Calculated properties

We ran GGA-PBEsol on HfZrCN [R3m] and found that its density of states within about 0.2 eV of the Fermi level is 0.241 states/eV per atom and its mean Fermi velocity is 8.544 10⁵ m/s.

When a body-centered cubic molybdenum(110) slab (20.1 Å film) is calculated with GGA-PBE, the density of states within about 0.2 eV of the Fermi level is 0.784 states/eV per atom.

When InAuSb2 [P3m1] is calculated with GGA-PBE, the density of states within about 0.2 eV of the Fermi level is 0.527 states/eV per atom and the mean Fermi velocity is 6.537 10⁵ m/s.

When a (001) slab of Al3 Ru2 (about 7 Å thick, with Ge for the outermost Al) is calculated with PW91 (remark: doubtful), the density of states within about 0.2 eV of the Fermi level is 0.546 states/eV per atom.